hydroxylated bixbyite In2O3(111) surface with 3.4 bridging OH groups per nm², O atom (in CH3O3S; bonded to S, and to In of the surface; one of 3 alike) of the adsorbed product of the step OH* + MeSO3H → O3SMe* + H2O, coverage 0.56 per nm² | PBEsol ΔSCF on r2SCAN+rVV10 geometries (remark: not checked against measurements; the product may have lower forms) | chemical shift ΔEb of the O 1s photoelectron line against S-bonded O in methanesulphonic acid vapour: -1.66 eV
a-InGaZnO4 (low density, 5.53 g/cc), O atom (neighbours Zn at 1.88 Å (which has 2 O), Zn at 1.89 Å (4 O), In at 2.14 Å (5 O); 3.3 Å from the defect) at an O vacancy (charge 0; the missing O was bonded to 2 In, 1 Ga and 1 Zn; nearest metals Zn at 1.5 Å, Ga at 1.6 Å, In at 2.3 Å, In at 2.6 Å and Zn at 3.8 Å) | LAK ΔSCF on r2SCAN geometries (remark: not checked against measurements; a learned potential made the glass) | O 1s binding energy relative to the average for oxygen in the defect-free film: -0.42 eV
clean (110)-oriented GaAs surface, O atom (bonded to Mo, and to Ga of the surface; one of 2 alike) of intact adsorbed MoO2Cl2, coverage 0.74 per nm² | HSE06 ΔSCF on r2SCAN+rVV10 geometries (remark: not checked against measurements; less sure, as electrons probably drifted into a level that the hole pulls down) | O 1s binding energy shift relative to O bonded to Mo in gas-phase MoO2Cl2: -2.32 eV
amorphous In-Ga-Zn oxide (In:Ga:Zn = 4:2:3), O atom (neighbours Zn at 1.93 Å (which has 3 O), Zn at 2.02 Å (4 O), In at 2.17 Å (4 O), In at 2.18 Å (5 O); 2.6 Å from the defect) at an O vacancy holding one H (charge +1; as H on metal; the missing O was bonded to 2 In and 1 Zn; nearest metals In at 2.0 Å, Zn at 2.1 Å, In at 2.1 Å, Ga at 3.5 Å and In at 3.5 Å) | r2SCAN ΔSCF (remark: not checked against measurements; a learned potential made the glass; without the cell's charged background, about 0.2 eV higher per unit of positive charge) | O 1s binding energy relative to the average for oxygen in the defect-free film: 0.60 eV
amorphous In-Zn oxide (In:Zn = 2:1), O atom (neighbours Zn at 1.88 Å (which has 4 O), In at 2.07 Å (5 O), In at 2.13 Å (5 O); 2.49 Å from the defect) at interstitial H (charge -1; as H on metal; nearest metals Zn at 1.6 Å, In at 2.1 Å, In at 3.1 Å, In at 3.6 Å and Zn at 3.6 Å) | LAK ΔSCF on r2SCAN geometries (remark: not checked against measurements; a learned potential made the glass; usually not the lowest form at this charge; without the cell's charged background, about 0.2 eV higher per unit of positive charge) | O 1s binding energy relative to the average for oxygen in the defect-free film: -0.39 eV
(2×2) phase of fcc-site O on Ir(111) at 1/4 ML coverage, O atom (bonded to H and C, and to Ir of the surface; donating an H bond to O) of intact adsorbed iPrOH, coverage 0.98 per nm² | r2SCAN ΔSCF on r2SCAN+rVV10 geometries (remark: not checked against measurements) | core-level O 1s binding-energy shift (relative to O bonded to H and C in gaseous iPrOH, after adding the adsorbate-free surface's work function): -0.10 eV | initial-state part of the O 1s shift (relative to O bonded to H and C in gaseous iPrOH, after adding the adsorbate-free surface's work function): 2.92 eV | final-state (screening) part of the O 1s shift (relative to O bonded to H and C in gaseous iPrOH, after adding the adsorbate-free surface's work function): -3.02 eV
amorphous SiO2 after drying, with 1.4 free OH/nm² and exposed, strained Si centers, O atom (in C4H10O3P; bonded to P; accepting an H bond from O) of reacted BuPO3H2 (split into C4H10O3P (on Si) and H (on O)), coverage 0.69 per nm² | HSE06 ΔSCF on r2SCAN+rVV10 geometries (remark: not checked against measurements; one small patch, and a learned potential made the glass; the surface is metastable, as it has a lower form; other products may be lower) | core-level O 1s binding-energy shift (relative to O bonded to P in gaseous BuPO3H2): 0.40 eV
Ru(0001) surface with a 1/4 ML p(2×2) oxygen adlayer in hcp hollow sites, O atom (in CO; bonded to C) of reacted COS (split into CO (on Ru) and S (on Ru)), coverage 0.99 per nm² | PBEsol ΔSCF on r2SCAN+rVV10 geometries (remark: not checked against measurements; other products may be lower) | O 1s BE shift (after adding the work function of the surface without adsorbates, reference: O attached to C in COS vapor): -3.22 eV
Si(100)-(2×1), with one NH2 and one H on each dimer, and every NH2 on the same side of the row, O atom (bonded to 2 Si of the surface) of reacted H2O2 (split into H2O (with no bond to the surface) and O (on Si)), coverage 0.85 per nm² | r2SCAN ΔSCF on r2SCAN+rVV10 geometries (remark: not checked against measurements; other products may be lower) | O 1s CLS vs. gaseous H2O2 (O site bonded to H and O): -5.35 eV | initial-state part of the O 1s shift (relative to O bonded to H and O in gaseous H2O2): -1.79 eV | final-state (screening) part of the O 1s shift (relative to O bonded to H and O in gaseous H2O2): -3.56 eV
alpha-Al2O3, substitutional S on the O site, charge 0, atom: O with 4 Al at 1.83 to 2.09 Å, 2.7 Å from the defect | HSE06 ΔSCF on r2SCAN geometries (remark: such values missed their lab check) | O 1s core-level binding energy shift from the defect-free crystal: -0.34 eV
hexagonal La2O3, substitutional Zn on the La site, charge -1, atom: O with 5 La at 2.42 to 2.81 Å, 3.5 Å from the defect | HSE06 ΔSCF on r2SCAN geometries (remark: such values missed their lab check) | O 1s binding energy shift with respect to the corresponding site in the pristine bulk: -0.36 eV | O 1s binding energy minus its site-averaged value in the defect-free lattice: -0.62 eV
In-Ga-Zn oxide (amorphous, 5:1:6 metal atomic ratio), O atom (neighbours Zn at 1.95 Å (which has 4 O), Zn at 2.03 Å (4 O), Zn at 2.10 Å (4 O), In at 2.12 Å (4 O); 2.12 Å from the defect) at an O vacancy (charge +2; the missing O was bonded to 2 In and 2 Zn; nearest metals Zn at 2.0 Å, Zn at 2.4 Å, In at 2.4 Å, In at 2.7 Å and Zn at 3.0 Å) | HSE06 ΔSCF on r2SCAN geometries (remark: not checked against measurements; a learned potential made the glass; without the cell's charged background, about 0.2 eV higher per unit of positive charge) | O 1s binding energy relative to the average for oxygen in the defect-free film: 0.39 eV
amorphous HfO2 film on amorphous InGa3Zn2O8, O atom (bonded to 1 N at 1.49 Å, 1 Ga at 1.91 Å and 1 Zn at 2.19 Å; bonded to the added N; 6.0 Å into the amorphous InGa3Zn2O8 from the interface) at an O vacancy with added N (charge +1; 6.7 Å into the amorphous InGa3Zn2O8 from the interface) in a stack | HSE06 ΔSCF (remark: atoms' shifts narrowly missed their lab check; one small model of the interface; includes a wider rearrangement of the stack) | O 1s core-electron binding energy shift (ΔCEBE), zeroed at the interior average of the amorphous InGa3Zn2O8 film without the defect: 2.08 eV
rutile SnO2 [P42/mnm], In on Sn's site next to Nb on Sn's site, charge 0, atom: O with 1 Nb at 1.91 Å, 1 Sn at 2.08 Å and 1 In at 2.25 Å, 1.9 Å from the defect | r2SCAN ΔSCF (remark: such values missed their lab check) | O 1s core-level binding energy shift from the defect-free crystal: -0.02 eV | initial-state O 1s binding-energy shift with respect to the pristine crystal: 0.25 eV | final-state term of the O 1s CLS (referenced to the defect-free bulk): -0.27 eV
amorphous gallium zinc oxide with an atomic Ga:Zn ratio of 5:1, O atom (neighbours Ga at 1.82 Å (which has 4 O), Ga at 1.84 Å (5 O), Ga at 1.90 Å (4 O); 2.58 Å from the defect) at interstitial H (charge -1; as H on metal; nearest metals Ga at 1.6 Å, Ga at 2.5 Å, Ga at 2.8 Å, Ga at 3.0 Å and Ga at 3.3 Å) | r2SCAN ΔSCF (remark: not checked against measurements; a learned potential made the glass; usually not the lowest form at this charge; without the cell's charged background, about 0.2 eV higher per unit of positive charge) | O 1s binding energy relative to the average for oxygen in the defect-free film: -0.49 eV
Al2O3 on Si(001), O atom (bonded to 3 Al at 1.75 to 2.10 Å; 6.9 Å into the amorphous Al2O3 from the interface) in a stack | PBEsol ΔSCF on HSE06 geometries (remark: atoms' shifts narrowly missed their lab check; one small model of the interface) | O 1s binding energy shift relative to the average inside the amorphous Al2O3: -0.57 eV | O 1s XPS shift (initial-state part, referenced to the average peak position inside the amorphous Al2O3 film): -0.31 eV | screening contribution to the O 1s binding energy shift relative to the average in the amorphous Al2O3 interior: -0.26 eV
(100)-oriented orthorhombic HfO2 on amorphous Al2O3, O atom (bonded to 2 Al at 1.92 to 1.96 Å and 2 Hf at 2.03 to 2.75 Å; 0.1 Å into the orthorhombic HfO2 from the interface) in a stack | PBEsol ΔSCF on HSE06 geometries (remark: atoms' shifts narrowly missed their lab check; one small model of the interface) | O 1s core-level shift (CLS) from the average BE inside the orthorhombic HfO2 layer: 0.10 eV | initial-state part of the O 1s shift (relative to the mean line inside the orthorhombic HfO2): -0.22 eV | final-state (screening) part of the O 1s shift (relative to the mean line inside the orthorhombic HfO2): 0.32 eV
In-Ga-Zn oxide (amorphous, 3:1:2 metal atomic ratio), O atom (neighbours Zn at 1.97 Å (which has 5 O), In at 2.10 Å (5 O), In at 2.18 Å (5 O), In at 2.27 Å (5 O); 2.55 Å from the defect) at an O vacancy holding one H (charge +1; as H on metal; the missing O was bonded to 4 In; nearest metals In at 2.1 Å, In at 2.3 Å, In at 2.3 Å, In at 2.5 Å and Ga at 3.5 Å) | HSE06 ΔSCF on r2SCAN geometries (remark: not checked against measurements; a learned potential made the glass; without the cell's charged background, about 0.2 eV higher per unit of positive charge) | O 1s binding energy relative to the average for oxygen in the defect-free film: 0.15 eV
In-Ga-Zn oxide (amorphous, 1:1:2 metal atomic ratio), O atom (neighbours Zn at 1.89 Å (which has 4 O), Zn at 1.98 Å (3 O), Zn at 2.05 Å (4 O), Zn at 2.27 Å (4 O); 2.54 Å from the defect) at an O vacancy holding two H (charge 0; as two H on metals; the missing O was bonded to 1 In and 3 Zn; nearest metals Zn at 1.8 Å, In at 2.1 Å, Zn at 2.1 Å, Zn at 2.6 Å and Zn at 3.5 Å) | LAK ΔSCF on r2SCAN geometries (remark: not checked against measurements; a learned potential made the glass) | O 1s binding energy relative to the average for oxygen in the defect-free film: 0.16 eV
amorphous In-Ga oxide (In:Ga = 1:1), O atom (of a hydroxyl; neighbours In at 2.18 Å (which has 6 O), In at 2.24 Å (6 O), In at 2.61 Å (5 O); H at 0.975 Å; 0.97 Å from the defect) at interstitial H (charge -1; as a hydroxyl; nearest metals In at 2.4 Å, In at 2.5 Å, Ga at 2.8 Å, In at 2.9 Å and In at 3.0 Å) | r2SCAN ΔSCF (remark: a learned potential made the glass; it may ionize in a larger cell; metals trap two of the electrons, and in HSE06 such forms are almost never as stable as charge +1; includes a lasting rearrangement of the glass; without the cell's charged background, about 0.2 eV higher per unit of positive charge) | O 1s binding energy relative to the average for oxygen in the defect-free film: 0.75 eV
monoclinic ZrO2 [P21/c], Pt on Zr's site, charge -2, atom: O with 1 Pt at 2.05 Å and 3 Zr at 2.15 to 2.23 Å, 2.1 Å from the defect | r2SCAN ΔSCF (remark: such values missed their lab check) | O 1s binding energy shift with respect to the corresponding site in the pristine bulk: 0.08 eV | O 1s binding energy minus its site-averaged value in the defect-free lattice: 0.30 eV | initial-state component of the oxygen 1s XPS chemical shift, referenced to the same crystallographic site in the defect-free host: 0.21 eV | screening contribution to the O 1s binding-energy shift with respect to the corresponding site in the pristine crystal: -0.13 eV
In-Ga-Zn oxide (amorphous, 10:1:1 metal atomic ratio), hydroxyl's O at interstitial H (charge +1) | HSE06 ΔSCF on r2SCAN geometries (remark: a learned potential made the glass; without the cell's charged background, about 0.2 eV higher per unit of positive charge; some sites aren't minima in HSE06; some sites include a lasting rearrangement of the glass) | O 1s XPS binding-energy shift from the element's mean in the defect-free film (15-site average): 1.60 eV | XPS binding-energy shift of O 1s from the oxygen average in the defect-free film (lowest value among 15 sites): 0.79 eV | O 1s core-level binding energy shift relative to the O average in the defect-free film (maximum over 15 sites): 2.35 eV | average O 1s chemical shift for oxygen bonded to 2 In (4 sites, relative to the mean oxygen binding energy in the defect-free film): 1.48 eV | average O 1s BE shift for the 4 sites with 2 In and 1 Zn nearest neighbors (vs. the O mean in the defect-free film): 1.69 eV | average O 1s chemical shift for oxygen bonded to 3 In (7 sites, relative to the mean oxygen binding energy in the defect-free film): 1.63 eV
amorphous HfO2 film on amorphous InGaZnO4, O atom (bonded to 3 In at 2.08 to 2.29 Å; 2.6 Å from the defect's centre; 4.2 Å into the amorphous InGaZnO4 from the interface) at an O vacancy (charge 0; 5.2 Å into the amorphous InGaZnO4 from the interface) in a stack | HSE06 ΔSCF (remark: atoms' shifts narrowly missed their lab check; one small model of the interface) | change in the same atom's O 1s binding energy on introducing the defect: -0.12 eV
In-Ga-Zn oxide (amorphous, 1:1:4 metal atomic ratio), O atom (neighbours Zn at 1.90 Å (which has 4 O), Zn at 1.91 Å (4 O), Zn at 1.92 Å (4 O); 3.19 Å from the defect) at an O vacancy holding one H (charge +1; as H on metal; the missing O was bonded to 1 Ga and 2 Zn; nearest metals Ga at 1.7 Å, Zn at 1.9 Å, Zn at 2.9 Å, Ga at 3.4 Å and Zn at 3.4 Å) | LAK ΔSCF on r2SCAN geometries (remark: not checked against measurements; a learned potential made the glass; without the cell's charged background, about 0.2 eV higher per unit of positive charge) | O 1s binding energy relative to the average for oxygen in the defect-free film: -0.81 eV
amorphous indium gallium oxide with an atomic In:Ga ratio of 2:1, O atom (of a hydroxyl; neighbours In at 2.17 Å (which has 6 O), In at 2.19 Å (6 O), In at 2.24 Å (6 O); H at 1.013 Å; 1.01 Å from the defect) at interstitial H (charge +1; as a hydroxyl; nearest metals In at 2.4 Å, In at 2.6 Å, In at 2.7 Å, In at 2.7 Å and Ga at 2.9 Å) | HSE06 ΔSCF on r2SCAN geometries (remark: a learned potential made the glass; without the cell's charged background, about 0.2 eV higher per unit of positive charge) | O 1s binding energy relative to the average for oxygen in the defect-free film: 1.32 eV
HfO2/SiO2/Si(001), O atom (bonded to 2 Si at 1.64 Å with an angle of 134°; 3.1 Å from the defect's centre; 0.8 Å into the amorphous SiO2 from the Si/SiO2 interface at the channel's upper face) at interstitial H (charge -1; 2.2 Å into the amorphous SiO2 from the Si/SiO2 interface at the channel's upper face) in a stack | r2SCAN ΔSCF on HSE06 geometries (remark: atoms' shifts narrowly missed their lab check; one small model of the interface; includes a wider rearrangement of the stack) | change in the same atom's O 1s binding energy on introducing the defect: 0.01 eV
monoclinic HfO2, substitutional F on the O site, charge -1, on the O site with 3 Hf at 2.04 to 2.14 Å, atom: O with 3 Hf at 2.02 to 2.12 Å, 2.7 Å from the defect | r2SCAN ΔSCF (remark: such values missed their lab check) | O 1s binding energy shift with respect to the corresponding site in the pristine bulk: -0.45 eV | O 1s binding energy minus its site-averaged value in the defect-free lattice: -0.70 eV | initial-state component of the oxygen 1s XPS chemical shift, referenced to the same crystallographic site in the defect-free host: -0.28 eV | screening contribution to the O 1s binding-energy shift with respect to the corresponding site in the pristine crystal: -0.17 eV
amorphous indium zinc oxide with an atomic In:Zn ratio of 1:1, O atom (neighbours Zn at 1.99 Å (which has 3 O), In at 2.08 Å (5 O), In at 2.11 Å (5 O), Zn at 2.42 Å (4 O); 2.39 Å from the defect) at an O vacancy (charge 0; the missing O was bonded to 1 In and 3 Zn; nearest metals Zn at 1.5 Å, Zn at 1.7 Å, Zn at 1.7 Å, Zn at 2.7 Å and In at 3.0 Å) | HSE06 ΔSCF on r2SCAN geometries (remark: not checked against measurements; a learned potential made the glass; it may ionize in a larger cell; includes a lasting rearrangement of the glass) | O 1s binding energy relative to the average for oxygen in the defect-free film: 0.07 eV
SiO2 on the (001) surface of relaxed Si0.5Ge0.5, O atom (bonded to 2 Si at 1.61 to 1.69 Å with an angle of 117°; 3.0 Å from the defect's centre; 0.4 Å into the amorphous SiO2 from the interface) at a Ge dangling bond (backed by two Si and one Ge) (charge -1; 1.0 Å into the Si0.5Ge0.5 from the interface) in a stack | PBEsol ΔSCF on HSE06 geometries (remark: atoms' shifts narrowly missed their lab check; one small model of the interface; the alloy is an ordered stand-in) | change in the same atom's O 1s binding energy on introducing the defect: -0.48 eV | O 1s chemical shift due to initial-state effects, relative to the same atom in the defect-free system: -0.44 eV | final-state contribution to the O 1s core-level shift relative to the same atom without the defect: -0.04 eV
SiO2 on Si0.75Ge0.25(110) strained to Si, O atom (bonded to 2 Si at 1.60 to 1.61 Å with an angle of 166°; 2.5 Å from the defect's centre; 0.4 Å into the amorphous SiO2 from the interface) at interstitial O (charge 0; 0.3 Å into the Si0.75Ge0.25 from the interface) in a stack | HSE06 ΔSCF (remark: atoms' shifts narrowly missed their lab check; one small model of the interface) | change in the same atom's O 1s binding energy on introducing the defect: 0.16 eV
bare Al(111), O atom (in C5MoO5; bonded to C; one of 5 alike) of the adsorbed product of the step Mo(CO)6 → Mo(CO)5* + CO*, coverage 0.91 per nm² | RPBE ΔSCF on r2SCAN+rVV10 geometries (remark: not checked against measurements; the product may have lower forms) | O 1s XPS chemical shift (work function of the adsorbate-free surface added) from O bound to C in gas-phase molybdenum hexacarbonyl: -2.93 eV
(001)Si/SiO2 structure (model no. 2), O atom (bonded to 2 Si at 1.61 to 1.62 Å with an angle of 135°; 3.0 Å from the defect's centre; 3.1 Å into the amorphous SiO2 from the interface) at an O vacancy with added 2 F (charge 0; 0.4 Å into the amorphous SiO2 from the interface) in a stack | r2SCAN ΔSCF on HSE06 geometries (remark: atoms' shifts narrowly missed their lab check; one small model of the interface) | O 1s core-electron binding energy shift (ΔCEBE), zeroed at the interior average of the amorphous SiO2 film without the defect: 0.18 eV